Calculated properties

A (010) slab of intermetallic Ti$_3$MoPt (#63) (7.9 Å film) was studied in EAM (force field), where its surface formation energy equals 1.51 J m⁻².